DFT results

1. ZnAl$_3$, (110) film, approximately 8 Å thick, {100} in cubic notation, with indium replacing the outermost aluminum: rev-vdW-DF2 (remark: doubtful) density of states N(E) averaged over approximately E$_F$ ± 0.2 eV 0.467 states/eV per atom
2. Ba$_3$Ag$_2$Sn$_2$ in C2/m, no. 12, (010) surface plane, 12.4 Å thick: DFT (PBEsol) density of states N(E) averaged over approximately E$_F$ ± 0.2 eV 0.603 states/eV per atom